Formula; Symmetry; Theory; Optimally tuned α_SR [%]; Wannier function spread (tuning orbital) [Å²]
Ga2TeS2; I41md; an optimally tuned hybrid (PBE-based); 34.8; 2.97